We ran optPBE-vdW on tetragonal Ba2Ga7Sn in P-4m2 and found that its calculated band gap is 0.00 eV. We ran PET-OMAD-S+D3(BJ) (machine-learned potential) on MgZn7O8 in Cm (-1.6% biaxial strain in the (100) plane) and found that its energy relative to the unstrained cell is 3.031 meV/atom and its mean in-plane stress, positive in tension is -2.571 GPa. When rhombohedral Nb2RhCo3 in R-3m is calculated with mBEEF, the calculated band gap is 0.00 eV. We ran PET-OMAD-S (machine-learned potential) on monoclinic TiNiCu2 in P21/m (-0.5% biaxial strain in the (001) plane) and found that its energy relative to the unstrained cell is 0.527 meV/atom and its mean in-plane stress, positive in tension is -1.395 GPa. We ran r²SCAN+SOC on cubic Cs2NaZnF6 in Fm-3m (+1% biaxial strain in the (111) plane) and found that its energy relative to the unstrained cell is 0.840 meV/atom and its mean in-plane stress, positive in tension is 0.788 GPa. We ran r2SCAN on NbRu4Al3 in I41/amd and found that its formation energy is -0.75 eV per atom. When Lu2Se3 in R-3m is calculated with MACE-MPA-0+D3(BJ) (machine-learned potential), the volume is 27.1 Å³ per atom. When cubic Ag3SO4F in P-43m (-2.4% biaxial strain in the (001) plane) is calculated with HLE17, the hole mass (harmonic mean over directions) is 1.534 m_e. We ran B1WC on monoclinic AuAlSnSe4 in C2 (C2 order) and found that its calculated band gap is 0.97 eV. When hexagonal PdCoNi2Ge2 in P-6m2 is calculated with PBEsol, the calculated band gap is 0.00 eV. When hexagonal PbSnSeTe in P63mc is calculated with r²SCAN+rVV10, the volume is 38.0 Å³ per atom. When trigonal Ga3Al3N4As2 in P3m1 is calculated with SCAN, the calculated band gap is 0.00 eV. When cubic NbSb in P213 is calculated with r2SCAN, the density of states within about 0.2 eV of the Fermi level is 0.751 states/eV per atom, the shear modulus (Hill average) is 75.71 GPa, the Young's modulus (Hill average) is 193.1 GPa, the elastic constant C11 is 251.0 GPa, the elastic constant C12 is 89.21 GPa and the elastic constant C44 is 72.43 GPa. When ZrIrCo4 in F-43m (+0.5% uniaxial strain along [001]) is calculated with PBEsol, the magnetic moment is 1.00 μB per atom. We ran PBEsol on monoclinic Sr2Zr3O8 in C2/m and found that its electron effective mass is 1.22 electron masses. We ran PET-OMat-S (machine-learned potential) on tetragonal Fe2Pt3Ni2 in I4mm (remark: without LO-TO splitting) and found that its highest zone-center phonon is 248 cm⁻¹.